First-principles data

With LAK, we obtain for a Ta atom occupying a Hf lattice site (site 1 of 2) in ordered Hf<sub>0.75</sub>Zr<sub>0.25</sub>O<sub>2</sub> in P-4m2 (x_Ta = 16.7%) a total spin magnetic moment of the cell of 1 μB and a largest on-site spin moment of 0.719 μB. With PBE+D3(BJ), we obtain for a neutral S vacancy defect (site 6 of 6) in ordered W<sub>0.5</sub>Mo<sub>0.5</sub>S<sub>1.5</sub>Te<sub>0.5</sub> in P3m1 (calculated in a cell of 48 atoms) (remark: doubtful) a total spin magnetic moment of the cell of 0.277 μB and a largest on-site spin moment of 0.079 μB. With r2SCAN meta-GGA, we obtain for an Y atom occupying a Zr lattice site (site 1 of 2) in ordered Hf<sub>0.25</sub>Zr<sub>0.75</sub>O<sub>2</sub> in I-42m (on 1 of 12 sublattice sites) a total spin magnetic moment of the cell of 1 μB and a largest on-site spin moment of 0.060 μB. With SCAN, we obtain for the neutral O self-interstitial in CoZnO<sub>3</sub> in R-3 (calculated in a cell of 40 atoms) a total spin magnetic moment of the cell of 8 μB and a largest on-site spin moment of 0.660 μB. With GGA-PBEsol, we obtain for a neutral Zr vacancy defect (site 1 of 2) in ordered ZrGe<sub>0.5</sub>Si<sub>0.5</sub>O<sub>4</sub> in I-4 (calculated in a cell of 24 atoms) a total spin magnetic moment of the cell of 3.998 μB and a largest on-site spin moment of 0.499 μB. Calculations on a Sb atom occupying a Zr lattice site in ordered Zr<sub>0.5</sub>Ti<sub>0.5</sub>S<sub>1.5</sub>Se<sub>0.5</sub> in P3m1 (on 1 of 4 sublattice sites) with r2SCAN+D3(BJ) (remark: doubtful) yield a total spin magnetic moment of the cell of 0.125 μB and a largest on-site spin moment of 0.020 μB. With GGA-PBE, we obtain for an In atom occupying a Ge lattice site in GeSi<sub>2</sub>N<sub>4</sub> in P2<sub>1</sub>/m (on 1 of 4 sublattice sites) (remark: doubtful: the moment doesn't fit the electron count, so bands are partly filled on this k-mesh) a total spin magnetic moment of the cell of 0.733 μB and a largest on-site spin moment of 0.220 μB. With SCAN, we obtain for an In atom occupying a Sr lattice site in cubic SrF<sub>2</sub> in Fm-3m (on 1 of 8 sublattice sites) a total spin magnetic moment of the cell of 1 μB and a largest on-site spin moment of 0.487 μB. With PBE+U, we obtain for a neutral Ti vacancy defect (6-fold site) in ordered Ba<sub>0.5</sub>Sr<sub>0.5</sub>TiO<sub>3</sub> in P4mm (calculated in a cell of 30 atoms) (remark: doubtful: the moment doesn't fit the electron count, so bands are partly filled on this k-mesh) a total spin magnetic moment of the cell of 3.875 μB and a largest on-site spin moment of 0.512 μB. Calculations on a N atom occupying an O lattice site (site 3 of 6) in MgZn<sub>2</sub>O<sub>3</sub> in P3m1 (x_N = 5.56%) with PW91 yield a total spin magnetic moment of the cell of 1 μB and a largest on-site spin moment of 0.671 μB. With PBE+D3(BJ), we obtain for S substituting for Br (1-fold site) in TiBr4 in C2/c (4.17% S) a total spin magnetic moment of the cell of 1 μB and a largest on-site spin moment of 0.412 μB. With GGA-PBEsol, we obtain for a Ni atom occupying a Cu lattice site in NaCuO in I4/mmm (on 1 of 12 sublattice sites) (remark: doubtful) a total spin magnetic moment of the cell of 1 μB. Calculations on a neutral Mg vacancy defect (site 2 of 4) in ordered MgS<sub>0.25</sub>Te<sub>0.75</sub> in P3m1 (calculated in a cell of 32 atoms) with r2SCAN meta-GGA (remark: doubtful: the moment doesn't fit the electron count, so bands are partly filled on this k-mesh) yield a total spin magnetic moment of the cell of 1.633 μB and a largest on-site spin moment of 0.221 μB. With GGA-PBEsol, we obtain for a neutral In vacancy defect (site 3 of 4) in In<sub>4</sub>Ga<sub>3</sub>As<sub>7</sub> in Cm (calculated in a cell of 42 atoms) (remark: doubtful) a total spin magnetic moment of the cell of 0.336 μB and a largest on-site spin moment of 0.022 μB. Calculations on a neutral Sn vacancy defect in ordered Sn<sub>0.5</sub>Ge<sub>0.5</sub>O<sub>2</sub> in Cmmm (calculated in a cell of 24 atoms) with GGA-PBEsol (remark: doubtful: the moment doesn't fit the electron count, so bands are partly filled on this k-mesh) yield a total spin magnetic moment of the cell of 2.22 μB and a largest on-site spin moment of 0.632 μB. With GGA-PBE, we obtain for a neutral Cd vacancy in defect chalcopyrite CdGa2Te4 in I-4 (35-atom cell) (remark: doubtful) a total spin magnetic moment of the cell of 0.239 μB and a largest on-site spin moment of 0.021 μB. Calculations on a Sn atom occupying a Ga lattice site (site 2 of 2) in ScInGa<sub>2</sub>O<sub>6</sub> in R3 (x_Sn = 25%) with PW91 (remark: doubtful) yield a total spin magnetic moment of the cell of 0.002 μB and a largest on-site spin moment of 0.001 μB. Calculations on neutral Cr on the vanadium site in CrVS<sub>4</sub> in P-6m2 (calculated in a cell of 24 atoms) with DFT-LDA (remark: doubtful) yield a total spin magnetic moment of the cell of 0.012 μB. With GGA-PBEsol, we obtain for a Hg atom occupying an Al lattice site in MoSi2-type OsAl<sub>2</sub> (-1.6% biaxial strain in the (001) plane, 1/32 doping) (remark: doubtful) a total spin magnetic moment of the cell of 0.003 μB and a largest on-site spin moment of 0.000 μB. With PBE+D3, we obtain for a neutral Cd vacancy defect (next to 3 Se and 1 Te) in Cd<sub>3</sub>SeTe<sub>2</sub> in P3m1 (calculated in a cell of 24 atoms) (remark: doubtful: the moment doesn't fit the electron count, so bands are partly filled on this k-mesh) a total spin magnetic moment of the cell of 0.846 μB and a largest on-site spin moment of 0.148 μB. Calculations on a neutral Cu interstitial in GaBP2 in R3m (under +1% of biaxial strain in the (0001) plane ({111} on the underlying cubic axes), 28-atom cell) with r2SCAN meta-GGA (remark: doubtful) yield a total spin magnetic moment of the cell of 0.981 μB. With PBEsol+D3, we obtain for a neutral Al vacancy in AlBN2 in P-4m2 (64-atom cell) a total spin magnetic moment of the cell of 1 μB and a largest on-site spin moment of 0.088 μB. With r2SCAN meta-GGA, we obtain for a neutral As vacancy defect (site 4 of 5) in Al<sub>6</sub>PAs<sub>5</sub> in P3m1 (calculated in a cell of 48 atoms) (remark: doubtful: the moment doesn't fit the electron count, so bands are partly filled on this k-mesh) a total spin magnetic moment of the cell of 0.778 μB and a largest on-site spin moment of 0.056 μB. Calculations on N substituting for O (site 1 of 3) in Cd2V2O7 in C2/m (1 in 21) with r2SCAN+rVV10 yield a total spin magnetic moment of the cell of 1 μB and a largest on-site spin moment of 0.509 μB.